With r2SCAN, we obtain for sodium calcium cerium fluoride (Na2CaCeF8) (#119) a mean Bader basin volume (Na) of 8.0 Å³, a mean Bader basin volume (Ca) of 11.3 Å³, a mean Bader basin volume (Ce) of 14.8 Å³ and a mean Bader basin volume (F) of 14.8 Å³.
Calculations on SrCdP4O12 (#14) with r2SCAN yield a bulk modulus of 52 GPa.
Calculations on zinc vanadium oxide (ZnV3O8) (#8) with r²SCAN+U yield a Curie temperature of 46 K, a mean field temperature of 90 K, a Curie Weiss temperature of 90 K, a magnon bandwidth of 82 meV, a spin wave stiffness of 103 meV Å² and an exchange stiffness of 0.30 pJ/m.
With r2SCAN, we obtain for intermetallic Sr2NiIrZn6 (#166) a states at Fermi level with spin-orbit coupling of 0.39 per eV per atom.
With r2SCAN, we obtain for CuV4S8 (F-43m) a wavelength (dip in reflectance) of 510 nm and a reflectance (dip in reflectance) of 29 %.
Calculations on Li4YPu3S8 (R-3m) with r2SCAN yield a volume of 21 Å³/atom.
With r²SCAN+rVV10, we obtain for niobium rhodium telluride (NbRhTe5) (#63) a states at the Fermi level of 0.39 per eV per atom.
With r2SCAN, we obtain for manganese nickel zinc carbide (Mn2Ni4Zn2C) (#139) a field gradient Vzz (Mn) of -6.73 ×10²¹ V/m², a field gradient's asymmetry (Mn) of 0.00, a quadrupole coupling size (Mn) of 53.7 MHz, a highest NQR line (Mn) of 16.1 MHz, a field gradient Vzz (Ni) of 2.63 ×10²¹ V/m² and a field gradient's asymmetry (Ni) of 0.67.
Calculations on strontium iron chromium oxide (Sr2FeCrO6) (#1) with r²SCAN+U yield a distance to the next valence band of its spin of 0.27 eV.
Calculations on the 119Sn Mössbauer spectrum of Ti5FeSn3 (Pbcm) with r2SCAN yield a mean isomer shift against CaSnO3 or SnO2 of 1.69 mm/s.
Calculations on C12H15CuN3O5 (#2) with r²SCAN+rVV10 yield a mean electron mass of 43.00 m_e.
Calculations on C13H10O3 (#2) with r²SCAN+rVV10 shifted to the HSE06 gap yield an onset of direct absorption at 1 per μm of 3.74 eV, a calculated onset above band gap of 0.00 eV, an onset of direct absorption at 10 per μm of 3.77 eV, a direct absorption at 589 nm of 0.00 per μm and an efficiency of an ideal solar cell 0.5 μm thick by direct absorption of 0.4 %.